crystal, space group, system, method, remark, result
triclinic AgAuCsRbSSe, P1, -, DFT-r2SCAN, -, average electron effective mass 0.46 m₀
MgAg3Zn3, -, "(0001) film, about 9 Å thick (on the ordered crystal's own axes), with Cu for the outermost Ag", DFT-PBEsol, -, workfunction 4.41 eV
tetragonal Ca2SrZn2, P4/mbm, -, PET-OMAD-S (machine-learned potential), doubtful: it relaxed to a cell whose proportions differ from the given one's by over 8%, isotropic shear modulus μ (Hill approximation) 10.47 GPa; VRH-averaged elastic modulus E 27.80 GPa; stiffness matrix element C11 43.36 GPa; stiffness matrix element C12 17.83 GPa; stiffness matrix element C13 24.13 GPa; stiffness matrix element C33 27.86 GPa
B11 AgTi, P4/nmm, "substitutional Mg on the Ti site, 1 in 16", r2SCAN+SOC, -, N(E) within ~0.4 eV of EF 0.531 states/eV per atom
ferroelectric LiTaO3, R3c, "Pb substituting for Ta, 1 in 8", r2SCAN+rVV10, -, cell spin magnetic moment 1 Bohr magnetons; largest atomic spin magnetic moment 0.147 Bohr magnetons
(1 0 1)-oriented tetragonal Rh5Sc4Zr surface, P4/mmm, 12.4 Å film, vdW-DF, doubtful: it includes the strain energy of another functional's geometry, γ_surf 2.04 J m⁻²
(10-10)-oriented hexagonal zirconium monoxide surface, -, 12.1 Å film, HISS, doubtful: it includes the strain energy of another functional's geometry, γ_surf 2.71 J m⁻²
(1 0 0)-oriented tetragonal Ag5InSr surface, I-4m2, 3.6 Å film, BEEF-vdW, doubtful: it includes the strain energy of another functional's geometry, γ_surf 0.67 J m⁻²
(11-20)-oriented rhombohedral InNTi2 surface, R3m, 6.1 Å film, r2SCAN+SOC, -, workfunction 3.51 eV
monoclinic Sn4V6Zr, C2/m, -, HSE03, -, N(E) within ~0.4 eV of EF 0.396 states/eV per atom
AlIrMo, -, "slab model of the (001) surface, about 11 Å thick ({10-10} on the underlying hexagonal axes)", DFT-r2SCAN, -, N(E) within ~0.2 eV of EF 0.490 states/eV per atom
ZnCdIn2Ga2Se4Te4, C2, -, MS0, doubtful: it includes the strain energy of another functional's geometry, formation enthalpy -0.48 eV atom⁻¹
cubic CrIr3, Pm-3m, "substitutional Nb on the Ir site, 16.7% Nb", PBEsol+DMFT, -, largest local d moment surviving at long times in the paramagnet 1.106 Bohr magnetons; largest instantaneous d-shell magnetic moment 2.301 Bohr magnetons
(1 1 0)-oriented orthorhombic ordered W0.75Mo0.25N surface, Pmn2_1, 8.1 Å film, DFT-HSE06, doubtful: it includes the strain energy of another functional's geometry, γ_surf 1.60 J m⁻²
triclinic As4Hf2Pd4Ti, P1, "substitutional Sc on the Hf site (15-fold site), 1 in 6", MS0, doubtful: it includes the strain energy of another functional's geometry, ΔE_sub -0.58 eV
AgAuTa, -, "slab model of the (110) surface, about 8 Å thick", DFT-PBEsol, -, N(E) within ~0.2 eV of EF 0.661 states/eV per atom
orthorhombic ordered In0.4Ga0.6P0.2As0.8, Imm2, -, DFT-HSE06, -, calculated Eg^dir 0.936 eV
URuB4, Cmmm, -, DFT-r2SCAN, -, N(E) within ~0.4 eV of EF 0.830 states/eV per atom
Al4P2AsSb, P3m1, "(11-20) surface, 4.0 Å film", PBEsol+D3(BJ), -, conduction band minimum below the vacuum level 3.80 eV
CaRhBi, Pnma, "(100) surface, 10.9 Å film", DFT-HSE06, -, calculated electronic band gap 0.00 eV
(0 0 1)-oriented orthorhombic silver nitrate surface, P2_12_12, 5.1 Å film, DFT-HSE06, -, calculated electronic band gap 4.42 eV
tetragonal lithium oxide, P4_2/mnm, "substitutional N on the O site, 1 in 8", DFT-r2SCAN, -, cell spin magnetic moment 1 Bohr magnetons; largest atomic spin magnetic moment 0.711 Bohr magnetons
hexagonal Mo2S8VW, P-6m2, "neutral S-site vacancy (site 4 of 4), 36-atom cell", HISS, -, cell spin magnetic moment 1 Bohr magnetons; largest atomic spin magnetic moment 0.277 Bohr magnetons
rhombohedral Al7La3Mg2, R-3m, "substitutional In on the Al site (7-fold site), 1 in 28", TASK, -, N(E) within ~0.4 eV of EF 0.357 states/eV per atom
(1 0 0)-oriented tetragonal GaIr2LaTi surface, I-4m2, 4.1 Å film, optB88-vdW, doubtful: it includes the strain energy of another functional's geometry, γ_surf 1.78 J m⁻²
orthorhombic Au2InMg3, Pmc2_1, "substitutional Sn on the In site, 1 in 4", DFT-PBEsol, -, N(E) within ~0.4 eV of EF 0.287 states/eV per atom
PdTi, -, "slab model of the (100) surface, about 11 Å thick, with Ni for the outermost Pd", MS-B86bl, -, workfunction 3.85 eV
monoclinic O4TiV, C2/m, -, AM05, -, total magnetic moment per atom 0.17 μB/atom
tetragonal BGeNaO4, I-4, "substitutional Pb on the Na site, 1 in 8", PET-MAD-S 1.6 (machine-learned potential), -, ΔE_sub 2.99 eV
ordered Hg0.75Zn0.25S, -, "slab model of the (010) surface, about 8 Å thick (on the ordered crystal's own axes), with Se for the outermost S", HSEsol, -, VBM depth below vacuum 6.04 eV
IrNiO4, P2/c, "(001) surface, 7.5 Å film", DFT-HSE06, doubtful, calculated electronic band gap 0.69 eV
PdTl2Br2Cl4, I4/mmm, "(100) surface, 13.9 Å film", HSEsol, -, calculated Eg^dir 1.732 eV